First-principles data

[PET-MAD-S 1.6 (machine-learned potential)] AlB₄Sb₅ [R3m]: shear modulus (Hill average) = 57.27 GPa, Young's modulus (Hill average) = 140.6 GPa, elastic constant C11 = 160.8 GPa, elastic constant C12 = 37.71 GPa, elastic constant C13 = 44.87 GPa, elastic constant C33 = 202.2 GPa
[DFT-LDA] zinc-blende CdS [F-43m]: shear modulus (Hill average) = 18.74 GPa, Young's modulus (Hill average) = 51.56 GPa, elastic constant C11 = 82.67 GPa, elastic constant C12 = 62.12 GPa, elastic constant C44 = 28.00 GPa; vs experiment: CdS (hexagonal, P63mc): shear modulus = 15 GPa (293 K, polycrystal average from single-crystal data), Young's modulus = 42 GPa (293 K, polycrystal average from single-crystal data)